DFT results

With HSE06+D3(BJ), we obtain for a two-dimensional (2D) nanosheet of indium(III) telluride in P1, #1 (2L) a calculated minimum direct energy gap of 0.957 eV. When bulk In2Te3 (F-43m) is measured, the smallest direct gap is 1.14 eV (298 K).
With WC, we obtain for a two-dimensional (2D) nanosheet of hafnium selenide Hf₃Se₂ a WF of 3.87 eV.
With LDA, we obtain for a (100)-oriented ordered In₀.₆Al₀.₄Sb surface in I4̄m2, #119 (film thickness 6.8 Å) an EA of 4.75 eV.
With r²SCAN+rVV10, we obtain for a neutral O interstitial in Ca3Ag4Al7 in P-1 (28-atom cell, from the pure elements) (remark: doubtful: it includes the strain energy of another functional's geometry) a defect formation enthalpy ΔH_f of -3.99 eV.
Calculations on a (10-10) film of TiPdIn (about 8 Å thick, with Ga for the outermost In) with PBEsol yield a WF of 4.91 eV.
With r²SCAN+SOC, we obtain for the neutral point defect Sbᵢ in platinum gold antimonide Pt₁₂AuSb₃ in P4/mmm, #123 (simulation box of 32 atoms) (remark: doubtful: the cell's symmetry or starting geometry may have kept it from a lower structure) an electronic DOS in a window of about ±0.4 eV centered on the Fermi energy of 0.584 states/eV per atom.
With HSE06, we obtain for the point defect Ta(Pt) in cooperite (platinum(II) sulfide) (substituted fraction x = 1/16) (remark: doubtful: the moment doesn't fit the electron count, so bands are partly filled on this k-mesh) a total magnetic moment per cell of 2 Bohr magnetons and a maximum spin magnetic moment on a single atom of 0.933 Bohr magnetons.
Calculations on Ta₃V₃SiGe₂ in P6̄2m, #189 with MS2 yield a total magnetic moment per atom of 0.42 μB per atom.